formula  symmetry  method  remark  result
BeCuAuSiSe4  I-4  DFT (r2SCAN)  -  harmonic mean of the directional hole effective masses 0.262 m₀; highest zone-center phonon frequency of the computed cell 492.7 cm-1
CsNa2RhCl6  R-3  DFT (r2SCAN)  doubtful  harmonic mean of the directional hole effective masses 4.248 m₀